pristine InP(110), surface P atom (bonded to 3 In, and to In of the adsorbate; 0.1 Å below the adsorbate-free surface's top heavy atom; one of 2 alike) beside the adsorbed product of the step InMe3 → InMe2* + Me*, 0.68 nm⁻² coverage; HSE06 ΔSCF on r²SCAN+rVV10 geometries (remark: its lab check passed, but had no case like this; the product may have lower forms); core-level P 2p3/2 binding energy (from the vacuum level of the adsorbate-free surface, calibrated to one measured line) 133.30 eV; core-level P 2p3/2 binding-energy shift (relative to the substrate's own line) -0.04 eV
HfO2 on Ge(001), added P atom (bonded to 1 O at 1.69 Å and 2 Ge at 2.40 to 2.44 Å; 0.3 Å into the Ge from the interface) at a Ge dangling bond (backed by two Ge and one O) with P in place of the Ge (charge 0; 0.3 Å into the Ge from the interface) in a stack; PBEsol ΔSCF on HSE06 geometries (remark: atoms' shifts narrowly missed their lab check; one small model of the interface; includes a wider rearrangement of the stack); core-level P 2p3/2 binding energy (from the valence band maximum of Ge, calibrated to one measured line) 130.37 eV